Relaxed structures from a DFT study of these cases:
- a Si dangling bond (backed by three Si) with N in place of the Si near the interface of SiO2 on Si(001)
- a Si dangling bond (backed by three Si) near the interface of SiO2 on Si(001)

They can include metastable forms and reference structures, such as a clean host or a free molecule. Learned potentials proposed many of the starting structures, and made any amorphous part.

A periodic cell (H5NO86Si165, charge -1, net moment 1 μB), relaxed in r2SCAN:
257
Lattice="12.1738 0 0 0 12.1738 0 -0.3008 0.1299 29.8115" pbc="T T T"
O 5.987 6.09 0.117
Si 9.396 11.206 0.152
O 3.709 1.422 0.252
Si 2.459 9.003 0.417
O 10.422 9.984 0.445
Si 2.132 1.08 0.606
Si 5.206 1.943 0.644
Si 11.81 7.525 0.59
Si 4.491 5.587 0.658
Si 7.481 6.613 0.694
Si 7.14 10.567 0.66
Si 9.361 3.22 0.815
O 10.007 0.206 1.072
N 0.576 4.171 1.265
Si 2.275 11.065 1.699
Si 3.527 7.386 1.843
Si 6.114 0.12 1.885
Si 0.127 5.65 1.879
Si 10.938 9.318 1.889
Si 1.135 2.764 1.971
Si 8.422 4.952 2.045
Si 7.229 8.586 1.952
Si 4.846 3.755 2.072
Si 9.752 1.403 2.172
Si 4.182 11.583 3.132
Si 5.347 8.019 3.249
Si 0.504 10.394 3.155
Si 10.351 5.529 3.282
Si 1.77 6.683 3.268
Si 9.077 9.078 3.328
Si 7.85 0.716 3.374
Si 11.642 1.862 3.407
Si 2.993 3.128 3.373
Si 6.655 4.298 3.423
Si 3.595 1.214 4.594
Si 1.153 8.568 4.562
Si 4.774 9.827 4.619
Si 8.469 10.978 4.632
Si 10.896 3.699 4.681
Si 2.409 4.948 4.719
Si 6.004 6.188 4.656
Si 9.704 7.295 4.703
Si -0.041 12.143 4.665
Si 7.239 2.481 4.772
Si 1.787 0.612 5.999
Si 5.38 1.831 6.031
Si 0.551 4.323 6.03
Si 7.846 6.737 6.034
Si 11.537 7.969 6.006
Si 2.956 9.183 5.978
Si 6.626 10.384 5.992
Si 10.285 11.583 6.017
Si 9.091 3.089 6.068
Si 4.22 5.551 6.061
Si 9.69 1.242 7.387
Si 1.161 2.466 7.351
Si 4.804 3.684 7.381
Si 8.448 4.911 7.408
Si -0.049 6.143 7.386
Si 3.589 7.378 7.389
Si 7.238 8.566 7.384
Si 10.892 9.769 7.391
Si 2.374 10.986 7.382
Si 6.023 12.197 7.387
Si 7.853 0.646 8.739
Si 11.515 1.867 8.735
Si 2.975 3.083 8.73
Si 10.292 5.529 8.743
Si 1.77 6.741 8.749
Si 0.542 10.4 8.747
Si 4.194 11.588 8.746
Si 6.622 4.283 8.76
Si 5.421 7.955 8.761
Si 9.063 9.159 8.76
Si -0.06 0.06 10.111
Si 3.581 1.257 10.093
Si 7.252 2.468 10.116
Si 10.914 3.699 10.104
Si 2.389 4.906 10.106
Si 6.006 6.106 10.132
Si 9.655 7.315 10.127
Si 1.135 8.56 10.094
Si 4.806 9.777 10.114
Si 8.456 11.004 10.104
Si 2.965 9.147 11.441
Si 1.761 0.667 11.48
Si 5.408 1.857 11.451
Si 9.08 3.111 11.47
Si 0.584 4.285 11.471
Si 4.185 5.504 11.518
Si 7.833 6.69 11.508
Si 11.491 7.935 11.46
Si 6.627 10.408 11.466
Si 10.277 11.633 11.46
Si 6.008 0.06 12.836
Si 9.692 1.304 12.828
Si -0.021 6.108 12.813
Si 7.202 8.557 12.793
Si 10.845 9.774 12.775
Si 2.348 10.968 12.772
Si 1.199 2.49 12.893
Si 4.82 3.649 12.855
Si 8.46 4.873 12.923
Si 3.543 7.355 12.856
Si 9.002 9.205 14.129
Si 0.515 10.33 14.096
Si 4.152 11.562 14.142
Si 7.84 0.754 14.173
Si 11.509 1.909 14.217
Si 10.369 5.518 14.195
Si 5.385 7.986 14.172
Si 3.062 3.019 14.294
Si 6.591 4.234 14.288
Si 1.748 6.703 14.257
Si 9.731 7.408 15.448
Si -0.089 12.159 15.425
Si 5.986 6.172 15.501
Si 8.378 11.071 15.451
Si 3.598 1.11 15.643
Si 10.934 3.716 15.648
Si 2.51 4.896 15.614
Si 1.062 8.552 15.57
Si 4.785 9.789 15.561
Si 7.159 2.398 15.762
Si 7.953 6.597 16.665
Si 10.293 11.443 16.732
Si 1.779 0.112 16.822
Si 2.84 9.363 16.83
Si 6.45 10.931 16.796
Si 8.899 3.559 16.901
Si 0.69 4.324 16.945
Si 11.262 8.467 16.902
Si 5.543 1.053 17.021
Si 4.313 5.581 17.028
O 8.304 5.071 17.15
O 10.748 9.964 17.275
O 2.333 10.832 17.34
O 0.406 5.779 17.623
H 4.804 4.36 17.738
H 10.051 0.158 17.901
O 7.854 7.626 17.93
O 1.257 0.765 18.223
O 1.045 3.353 18.215
O 3.076 8.436 18.179
O 6.894 10.162 18.196
O 9.241 3.109 18.443
O 11.357 7.848 18.415
Si 4.146 7.307 18.668
Si 7.035 8.677 18.834
Si 11.714 6.347 18.861
O 10.37 5.477 19.01
O 5.542 8.076 18.986
Si 1.576 2.092 19.071
Si 4.605 1.344 19.227
O 3.188 2.18 19.269
Si 9.666 4.156 19.614
O 4.335 12.018 19.833
O 3.705 6.726 20.145
O 5.611 2.141 20.221
O 0.419 6.323 20.198
O 7.838 8.809 20.228
O 8.387 4.641 20.447
O 0.774 1.984 20.476
O 10.754 3.426 20.524
H 2.131 11.012 20.591
O 6.044 5.701 20.807
O 7.984 1.461 21.093
H 2.384 7.962 21.117
O 8.723 11.14 21.14
Si 3.459 11.384 21.07
O 10.577 0.88 21.164
Si 11.525 2.205 21.215
Si 4.687 6.355 21.403
Si 6.541 2.027 21.54
Si 7.255 4.924 21.541
Si 8.115 9.699 21.552
Si 9.098 0.438 21.671
Si 0.515 6.938 21.687
O 4.189 10.082 21.695
O 1.706 8.022 21.798
O 11.291 7.655 22.047
O 6.729 3.515 22.148
O 3.34 0.335 22.232
O 5.071 7.695 22.208
O 3.965 5.256 22.335
O 6.706 9.838 22.319
O 9.171 9.03 22.555
Si 5.229 9.254 22.603
O 5.849 1.074 22.664
O 0.725 5.68 22.679
O 11.757 2.654 22.752
O 7.758 5.853 22.769
O 3.882 2.691 23.133
Si 4.318 1.144 23.227
O 9.924 4.551 23.223
Si 10.377 8.226 23.24
O 8.997 0.523 23.285
Si 3.835 4.228 23.582
Si 10.963 3.501 23.884
Si 8.922 5.643 23.88
O 9.732 7.019 24.117
Si 1.039 5.297 24.211
O 11.294 9.132 24.227
O 4.982 9.413 24.202
O 2.403 4.46 24.276
O 11.269 0.231 24.471
Si 9.813 0.915 24.619
O 4.212 0.504 24.716
O 4.994 4.499 24.684
O 10.058 2.505 24.774
O -0.141 4.327 24.77
O 1.672 12.015 24.981
O 1.146 6.647 25.071
O 4.782 7.035 25.151
O 8.328 5.106 25.272
Si 5.424 8.484 25.464
O 7.052 8.441 25.604
Si 0.193 12.169 25.623
Si 3.054 0.132 25.793
Si 11.174 9.372 25.839
O 9.034 0.407 25.914
Si 4.889 5.596 25.877
O 9.578 9.405 26.072
O -0.264 10.752 26.305
Si 1.115 7.378 26.515
O 2.256 8.528 26.523
O 0.267 1.331 26.573
O 11.858 8.137 26.644
Si 8.074 9.207 26.618
O 3.593 5.241 26.747
O 3.308 11.013 26.72
O 2.85 1.405 26.779
Si 7.698 5.026 26.757
O 6.221 5.681 26.778
O 7.444 10.684 26.819
O 4.813 8.977 26.883
O 7.432 3.489 27.168
Si 8.217 12.053 27.191
Si 3.321 9.493 27.268
Si 1.49 1.95 27.498
O 7.116 0.959 27.649
O 1.356 6.229 27.644
O 1.686 3.57 27.654
O 8.688 5.805 27.774
Si 2.436 5.013 27.856
O 8.199 8.403 28.005
Si 7.071 2.424 28.327
O 9.253 11.755 28.396
Si 8.762 7.091 28.801
O 1.171 1.248 28.917
O 3.03 9.423 28.855
O 5.624 2.566 29.046
H 6.098 10.459 29.203
O 3.199 5.18 29.269
O 10.31 7.341 29.277
O 8.199 2.571 29.456
O 0.692 8.462 29.793

A periodic cell (H5NO86Si165), relaxed in HSE06:
257
Lattice="12.1738 0 0 0 12.1738 0 -0.3008 0.1299 29.8115" pbc="T T T"
O 6.018 6.069 0.139
O 0.971 8.28 0.069
Si 9.453 11.172 0.157
O 3.833 1.526 0.262
Si 2.44 8.986 0.429
Si 2.243 1.123 0.556
Si 4.511 5.579 0.638
Si 11.754 7.538 0.637
O 10.492 10.025 0.599
Si 7.511 6.605 0.692
Si 7.176 10.547 0.657
Si 5.367 1.966 0.757
O 9.901 0.302 0.987
Si 9.958 3.371 1.105
N 11.761 3.881 1.296
Si 2.303 11.074 1.69
Si 3.504 7.345 1.833
Si 6.123 0.063 1.929
Si 0.845 2.666 1.899
Si 12.002 5.578 1.897
Si 7.224 8.568 1.962
Si 10.957 9.307 2.013
Si 4.81 3.772 2.096
Si 8.516 4.979 2.073
Si 9.727 1.357 2.228
Si 4.174 11.554 3.142
Si 1.705 6.531 3.183
Si 5.325 7.995 3.249
Si 0.552 10.369 3.192
Si 2.823 3.185 3.256
Si 7.824 0.7 3.416
Si 6.681 4.282 3.394
Si 9.048 9.064 3.378
Si 11.593 1.726 3.51
Si 10.265 5.581 3.476
Si 3.5 1.234 4.503
Si 1.137 8.471 4.517
Si 6.02 6.17 4.638
Si 4.752 9.796 4.625
Si 10.867 3.65 4.72
Si 2.362 4.913 4.733
Si 8.455 10.968 4.664
Si 7.208 2.479 4.781
Si 9.666 7.356 4.834
Si -0.024 12.049 4.753
Si 1.796 0.589 6.019
Si 5.304 1.839 5.973
Si 4.217 5.52 6.026
Si 11.55 7.974 6.045
Si 2.935 9.113 5.955
Si 6.598 10.369 5.998
Si 9.054 3.064 6.095
Si 0.52 4.288 6.054
Si 7.8 6.727 6.085
Si 10.262 11.548 6.058
Si 5.968 12.2 7.347
Si 9.665 1.22 7.403
Si 1.145 2.436 7.366
Si 4.773 3.665 7.365
Si 8.423 4.892 7.427
Si -0.069 6.12 7.397
Si 3.581 7.336 7.375
Si 7.204 8.564 7.409
Si 10.888 9.755 7.431
Si 2.365 10.935 7.365
Si 7.806 0.631 8.717
Si 11.493 1.848 8.739
Si 2.958 3.065 8.729
Si 10.27 5.513 8.749
Si 1.761 6.712 8.741
Si 4.173 11.557 8.73
Si 6.59 4.258 8.753
Si 5.392 7.933 8.765
Si 9.044 9.137 8.77
Si 0.539 10.394 8.757
Si -0.075 0.05 10.113
Si 3.559 1.23 10.076
Si 7.226 2.447 10.105
Si 10.896 3.683 10.101
Si 2.373 4.885 10.103
Si 5.984 6.082 10.123
Si 9.633 7.296 10.13
Si 1.125 8.538 10.08
Si 4.784 9.759 10.108
Si 8.426 10.993 10.086
Si 5.385 1.833 11.434
Si 11.478 7.918 11.444
Si 2.945 9.13 11.43
Si 10.251 11.622 11.44
Si 1.744 0.657 11.473
Si 9.057 3.093 11.453
Si 0.566 4.267 11.462
Si 4.166 5.486 11.508
Si 7.811 6.665 11.498
Si 6.607 10.388 11.45
Si 10.826 9.761 12.747
Si 9.675 1.291 12.809
Si 4.8 3.628 12.836
Si -0.039 6.093 12.795
Si 3.526 7.338 12.837
Si 7.182 8.538 12.769
Si 2.326 10.953 12.752
Si 5.992 12.215 12.815
Si 1.184 2.478 12.883
Si 8.439 4.851 12.907
Si 7.822 0.744 14.147
Si 5.368 7.97 14.144
Si 8.984 9.192 14.095
Si 0.493 10.317 14.071
Si 4.134 11.547 14.11
Si 11.49 1.896 14.199
Si 10.35 5.5 14.171
Si 1.731 6.688 14.233
Si 3.046 3.008 14.277
Si 6.57 4.214 14.267
Si 9.711 7.396 15.408
Si 8.366 11.059 15.413
Si -0.106 12.143 15.401
Si 5.97 6.158 15.472
Si 1.046 8.537 15.538
Si 4.767 9.777 15.521
Si 3.585 1.091 15.608
Si 10.919 3.705 15.627
Si 2.498 4.889 15.59
Si 7.138 2.382 15.737
Si 7.936 6.592 16.632
Si 6.433 10.92 16.746
Si 10.276 11.422 16.701
Si 1.771 0.091 16.786
Si 2.83 9.345 16.794
Si 8.877 3.553 16.871
Si 0.681 4.311 16.921
Si 11.244 8.447 16.859
Si 5.525 1.03 16.985
Si 4.302 5.569 17
O 8.286 5.065 17.1
O 10.732 9.942 17.227
O 2.323 10.812 17.294
O 0.401 5.756 17.612
H 4.789 4.343 17.698
H 10.03 0.129 17.873
O 7.842 7.625 17.892
O 3.077 8.415 18.132
O 6.876 10.153 18.14
O 1.265 0.748 18.186
O 1.056 3.326 18.167
O 9.198 3.103 18.413
O 11.327 7.822 18.364
Si 4.148 7.298 18.637
Si 11.691 6.332 18.832
Si 7.026 8.68 18.794
O 5.54 8.071 18.947
Si 1.583 2.073 19.034
O 10.36 5.447 18.974
Si 4.601 1.315 19.203
O 3.193 2.164 19.238
Si 9.65 4.136 19.585
O 4.311 12.003 19.822
O 3.718 6.724 20.118
O 5.638 2.093 20.175
O 0.373 6.335 20.179
O 7.828 8.843 20.183
O 0.769 1.962 20.429
O 8.394 4.64 20.438
O 10.737 3.382 20.471
H 2.111 11.017 20.62
O 6.074 5.75 20.8
O 8.006 1.471 21.125
H 2.382 7.975 21.055
Si 3.446 11.393 21.078
O 10.586 0.864 21.191
Si 11.531 2.19 21.18
O 8.706 11.15 21.168
Si 4.695 6.363 21.381
Si 6.545 2.024 21.511
Si 7.259 4.928 21.523
Si 8.101 9.696 21.529
Si 0.516 6.975 21.649
Si 9.106 0.437 21.702
O 1.676 8.091 21.695
O 4.183 10.104 21.716
O 6.696 3.523 22.092
O 11.302 7.667 22.07
O 3.344 0.362 22.222
O 5.019 7.698 22.215
O 3.995 5.232 22.291
O 6.697 9.803 22.304
O 9.16 9.009 22.511
O 5.851 1.089 22.644
O 0.801 5.728 22.636
Si 5.214 9.253 22.606
O 11.794 2.684 22.697
O 7.765 5.816 22.777
Si 4.331 1.15 23.22
O 3.886 2.694 23.182
O 9.975 4.586 23.189
Si 10.359 8.237 23.232
O 9.023 0.523 23.321
Si 3.87 4.247 23.566
Si 11.015 3.533 23.831
Si 8.948 5.637 23.865
O 9.711 7.034 24.11
Si 1.083 5.341 24.166
O 11.237 9.163 24.233
O 4.986 9.425 24.207
O 2.457 4.531 24.275
O 11.326 0.268 24.452
Si 9.876 0.954 24.616
O 5.04 4.541 24.648
O 4.254 0.472 24.696
O 10.117 2.543 24.73
O -0.084 4.354 24.712
O 1.151 6.69 25.034
O 1.713 12.019 24.97
O 4.867 7.07 25.196
O 8.397 5.072 25.267
Si 5.439 8.546 25.494
Si 0.236 12.179 25.605
O 7.055 8.593 25.681
Si 3.092 0.144 25.773
Si 11.168 9.401 25.842
Si 4.965 5.608 25.861
O 9.166 0.49 25.971
O 9.585 9.459 26.139
O -0.239 10.771 26.283
Si 1.125 7.412 26.474
O 2.251 8.574 26.492
O 0.325 1.336 26.567
O 11.868 8.161 26.63
O 2.914 1.459 26.711
O 3.679 5.248 26.75
Si 8.076 9.355 26.687
Si 7.802 5.076 26.762
O 6.292 5.64 26.76
O 3.296 11.062 26.766
O 4.791 9.028 26.9
O 7.507 10.864 26.887
O 7.649 3.588 27.347
Si 3.296 9.528 27.27
Si 8.444 12.126 27.292
Si 1.56 1.982 27.44
O 1.724 3.602 27.623
O 1.412 6.256 27.592
O 8.75 6.001 27.69
Si 2.488 5.042 27.807
O 7.618 1.115 28.031
O 8.165 8.563 28.093
O 9.486 11.572 28.398
Si 7.611 2.617 28.631
Si 8.743 7.207 28.787
O 1.308 1.279 28.873
O 2.971 9.412 28.852
H 6.096 10.453 29.225
O 3.192 5.187 29.261
O 10.275 7.443 29.311
O 6.202 2.652 29.477
O 8.949 3.041 29.468

A periodic cell (H5NO86Si165, charge -1, net moment 1 μB), relaxed in HSE06:
257
Lattice="12.1738 0 0 0 12.1738 0 -0.3008 0.1299 29.8115" pbc="T T T"
O 0.991 8.333 0.017
O 5.989 6.101 0.144
Si 9.407 11.22 0.174
O 3.718 1.411 0.294
Si 2.456 9.007 0.432
O 10.433 10.006 0.478
Si 2.139 1.083 0.632
Si 11.806 7.529 0.617
Si 5.215 1.937 0.669
Si 4.492 5.594 0.668
Si 7.482 6.62 0.716
Si 7.153 10.575 0.687
Si 9.364 3.239 0.848
O 10.004 0.23 1.084
N 0.57 4.174 1.296
Si 2.279 11.066 1.718
Si 6.118 0.119 1.913
Si 0.124 5.651 1.902
Si 3.528 7.39 1.855
Si 10.942 9.325 1.912
Si 1.135 2.771 1.992
Si 7.233 8.593 1.972
Si 4.847 3.759 2.081
Si 8.419 4.966 2.074
Si 9.75 1.413 2.193
Si 4.183 11.582 3.148
Si 0.511 10.395 3.175
Si 10.351 5.535 3.302
Si 1.772 6.686 3.28
Si 5.347 8.023 3.26
Si 9.08 9.08 3.345
Si 7.852 0.718 3.395
Si 11.644 1.866 3.422
Si 2.997 3.134 3.385
Si 6.651 4.302 3.438
Si 3.597 1.217 4.601
Si 1.157 8.569 4.574
Si 4.775 9.828 4.631
Si 8.471 10.98 4.646
Si 10.897 3.702 4.692
Si 2.413 4.952 4.729
Si 6.003 6.193 4.665
Si 9.707 7.3 4.72
Si -0.04 12.146 4.677
Si 7.239 2.486 4.784
Si 1.79 0.615 6.004
Si 5.38 1.834 6.037
Si 0.553 4.327 6.034
Si 7.845 6.739 6.039
Si 11.541 7.973 6.015
Si 2.958 9.183 5.987
Si 6.627 10.386 6
Si 10.286 11.585 6.026
Si 9.092 3.093 6.075
Si 4.222 5.555 6.069
Si 9.69 1.245 7.389
Si 1.162 2.469 7.351
Si 4.805 3.686 7.382
Si 8.448 4.914 7.411
Si -0.047 6.145 7.388
Si 3.591 7.381 7.394
Si 7.239 8.568 7.388
Si 10.894 9.772 7.395
Si 2.375 10.989 7.383
Si 6.023 12.199 7.388
Si 7.853 0.649 8.736
Si 11.516 1.871 8.731
Si 2.976 3.084 8.727
Si 10.293 5.531 8.741
Si 1.771 6.742 8.748
Si 0.543 10.404 8.746
Si 4.194 11.59 8.744
Si 6.622 4.285 8.757
Si 5.423 7.956 8.761
Si 9.065 9.161 8.759
Si -0.06 0.065 10.104
Si 3.581 1.259 10.087
Si 7.252 2.47 10.109
Si 10.914 3.702 10.098
Si 2.39 4.907 10.099
Si 6.006 6.106 10.126
Si 9.655 7.316 10.121
Si 1.135 8.562 10.087
Si 4.806 9.78 10.108
Si 8.457 11.007 10.097
Si 5.409 1.859 11.44
Si 11.491 7.936 11.448
Si 2.965 9.148 11.429
Si 10.277 11.637 11.449
Si 1.76 0.67 11.47
Si 9.08 3.112 11.459
Si 0.585 4.285 11.46
Si 4.185 5.504 11.508
Si 7.834 6.689 11.498
Si 6.627 10.412 11.454
Si 6.011 0.063 12.821
Si 9.691 1.307 12.815
Si 4.818 3.649 12.842
Si -0.022 6.109 12.796
Si 3.542 7.355 12.839
Si 7.201 8.559 12.773
Si 10.846 9.777 12.757
Si 2.346 10.97 12.754
Si 1.199 2.491 12.882
Si 8.458 4.872 12.909
Si 5.385 7.987 14.147
Si 9.001 9.21 14.104
Si 0.515 10.329 14.076
Si 4.151 11.566 14.117
Si 7.839 0.759 14.158
Si 11.508 1.909 14.202
Si 10.369 5.517 14.174
Si 1.747 6.702 14.235
Si 3.06 3.021 14.279
Si 6.588 4.232 14.272
Si 9.729 7.411 15.415
Si 8.38 11.074 15.427
Si -0.089 12.156 15.404
Si 5.985 6.174 15.475
Si 1.065 8.55 15.545
Si 4.784 9.793 15.526
Si 3.596 1.106 15.619
Si 10.931 3.717 15.627
Si 2.507 4.9 15.595
Si 7.151 2.398 15.747
Si 7.952 6.605 16.633
Si 10.295 11.434 16.708
Si 1.781 0.103 16.796
Si 2.847 9.36 16.8
Si 6.446 10.932 16.76
Si 8.893 3.567 16.877
Si 0.689 4.318 16.925
Si 11.263 8.46 16.867
Si 5.535 1.044 17
Si 4.315 5.58 17
O 8.304 5.08 17.11
O 10.752 9.955 17.238
O 2.338 10.825 17.306
O 0.403 5.76 17.622
H 4.803 4.357 17.702
H 10.057 0.141 17.882
O 7.856 7.638 17.892
O 3.095 8.43 18.14
O 1.264 0.752 18.198
O 1.056 3.331 18.175
O 6.881 10.16 18.157
O 9.222 3.121 18.42
O 11.35 7.836 18.375
Si 4.158 7.303 18.642
Si 11.704 6.344 18.843
Si 7.037 8.682 18.801
Si 1.577 2.079 19.045
O 10.363 5.474 19
O 5.554 8.067 18.957
Si 4.596 1.321 19.217
O 3.187 2.168 19.251
Si 9.658 4.155 19.597
O 4.308 12.007 19.835
O 3.721 6.725 20.12
O 5.616 2.103 20.204
O 0.396 6.337 20.186
O 7.841 8.83 20.191
O 0.763 1.975 20.442
O 8.391 4.64 20.444
O 10.743 3.408 20.491
H 2.117 11.002 20.627
O 6.061 5.716 20.806
O 7.979 1.443 21.11
H 2.38 7.96 21.079
Si 3.449 11.384 21.088
O 10.572 0.874 21.159
Si 11.519 2.197 21.19
O 8.726 11.135 21.152
Si 4.693 6.356 21.385
Si 6.533 2.012 21.532
Si 7.257 4.916 21.535
Si 8.112 9.691 21.533
Si 9.101 0.431 21.682
Si 0.51 6.961 21.666
O 1.689 8.057 21.74
O 4.19 10.094 21.719
O 11.292 7.668 22.048
O 6.715 3.506 22.115
O 3.336 0.343 22.24
O 5.047 7.693 22.203
O 3.976 5.245 22.304
O 6.704 9.814 22.298
O 9.16 9.008 22.53
Si 5.228 9.246 22.606
O 5.838 1.079 22.667
O 11.756 2.657 22.721
O 0.748 5.713 22.66
O 7.755 5.818 22.782
O 3.879 2.696 23.144
Si 4.311 1.15 23.236
O 9.93 4.547 23.224
Si 10.365 8.224 23.233
O 9.018 0.52 23.295
Si 3.845 4.239 23.565
Si 10.978 3.5 23.865
Si 8.925 5.629 23.884
O 9.722 7.013 24.101
Si 1.052 5.315 24.187
O 11.265 9.133 24.228
O 5.003 9.401 24.205
O 2.418 4.488 24.254
O 11.282 0.236 24.49
Si 9.829 0.919 24.628
O 4.206 0.511 24.723
O -0.118 4.331 24.733
O 5.002 4.52 24.662
O 10.085 2.507 24.766
O 1.675 12.015 24.998
O 1.154 6.655 25.06
O 4.784 7.043 25.181
O 8.354 5.1 25.288
Si 5.428 8.491 25.484
O 7.051 8.456 25.639
Si 0.199 12.162 25.643
Si 3.055 0.135 25.805
Si 11.172 9.363 25.84
O 9.05 0.421 25.927
Si 4.9 5.592 25.876
O 9.583 9.39 26.098
O -0.263 10.74 26.305
Si 1.126 7.375 26.506
O 2.259 8.529 26.53
O 0.278 1.313 26.605
O 11.869 8.129 26.633
Si 8.08 9.214 26.647
O 3.617 5.207 26.75
O 3.304 11.017 26.731
O 2.855 1.403 26.794
Si 7.713 5.026 26.767
O 6.235 5.672 26.765
O 7.47 10.697 26.841
O 4.807 8.992 26.892
O 7.441 3.496 27.193
Si 8.242 12.066 27.209
Si 3.315 9.499 27.279
Si 1.5 1.945 27.519
O 1.379 6.22 27.622
O 7.147 0.972 27.671
O 1.7 3.564 27.669
O 8.687 5.816 27.788
Si 2.454 5.006 27.855
O 8.2 8.409 28.032
Si 7.085 2.433 28.352
O 9.268 11.763 28.418
Si 8.763 7.095 28.82
O 1.189 1.254 28.941
O 3.015 9.428 28.864
O 5.637 2.547 29.072
H 6.109 10.471 29.233
O 3.208 5.198 29.269
O 10.304 7.344 29.308
O 8.204 2.605 29.482
